Simulation summary

r2SCAN meta-GGA predicts that the La-Pd-Au compound La₂PdAu (P2₁/m, #11) has a volume-normalized absorption cross section of a small nanosphere in water (400–700 nm) of 24 μm²/μm³ and a volume-normalized absorption cross section of a small nanosphere in water (700–1350 nm) of 7.1 μm²/μm³.

r2SCAN meta-GGA predicts that the Pd-In compound Pd₃In₇ (Im-3m, #229) has a volume-normalized absorption cross section of a small nanosphere in water (400–700 nm) of 11 μm²/μm³ and a volume-normalized absorption cross section of a small nanosphere in water (700–1350 nm) of 3.3 μm²/μm³.

r2SCAN meta-GGA gives the Ta-Nb-Pd compound Ta₂NbPd₈ (C2/m, #12) a volume-normalized absorption cross section of a small nanosphere in water (400–700 nm) of 9.4 μm²/μm³ and a volume-normalized absorption cross section of a small nanosphere in water (700–1350 nm) of 3.9 μm²/μm³.

r2SCAN meta-GGA predicts that Mg4Rh2Cu (R-3m) has a volume-normalized absorption cross section of a small nanosphere in water (400–700 nm) of 24 μm²/μm³ and a volume-normalized absorption cross section of a small nanosphere in water (700–1350 nm) of 4.5 μm²/μm³.

r2SCAN meta-GGA gives Ca2NiCu4Ga3 (P-4m2) a volume-normalized absorption cross section of a small nanosphere in water (400–700 nm) of 26 μm²/μm³ and a volume-normalized absorption cross section of a small nanosphere in water (700–1350 nm) of 3.5 μm²/μm³.

r2SCAN meta-GGA predicts that TiCo2Cu (Fm-3m) has a volume-normalized absorption cross section of a small nanosphere in water (400–700 nm) of 11 μm²/μm³ and a volume-normalized absorption cross section of a small nanosphere in water (700–1350 nm) of 5.2 μm²/μm³.

r2SCAN meta-GGA gives the Co-Ni-Ir compound CoNi₂Ir (P2/m, #10) a volume-normalized absorption cross section of a small nanosphere in water (400–700 nm) of 10 μm²/μm³ and a volume-normalized absorption cross section of a small nanosphere in water (700–1350 nm) of 2.9 μm²/μm³.

r2SCAN meta-GGA predicts that LaTaNbRu2 (I-4m2) has a volume-normalized absorption cross section of a small nanosphere in water (400–700 nm) of 10 μm²/μm³ and a volume-normalized absorption cross section of a small nanosphere in water (700–1350 nm) of 5.2 μm²/μm³.

r2SCAN meta-GGA gives the Zr-Ru-Ir-Ga compound ZrRuIrGa (F-43m, #216) a volume-normalized absorption cross section of a small nanosphere in water (400–700 nm) of 8.2 μm²/μm³ and a volume-normalized absorption cross section of a small nanosphere in water (700–1350 nm) of 2.4 μm²/μm³.

r2SCAN meta-GGA predicts that the magnesium platinum phosphide MgPt₅P (P4/mmm, #123) has a volume-normalized absorption cross section of a small nanosphere in water (400–700 nm) of 11 μm²/μm³ and a volume-normalized absorption cross section of a small nanosphere in water (700–1350 nm) of 3.3 μm²/μm³.

r2SCAN meta-GGA gives CIr₂Si₂Y₂ (C2/m, #12) a volume-normalized absorption cross section of a small nanosphere in water (400–700 nm) of 13 μm²/μm³ and a volume-normalized absorption cross section of a small nanosphere in water (700–1350 nm) of 6.4 μm²/μm³.

r2SCAN meta-GGA gives the strontium calcium rhodium antimonide Sr₂CaRh₄Sb₃ (P-4m2, #115) a volume-normalized absorption cross section of a small nanosphere in water (400–700 nm) of 21 μm²/μm³ and a volume-normalized absorption cross section of a small nanosphere in water (700–1350 nm) of 7.1 μm²/μm³.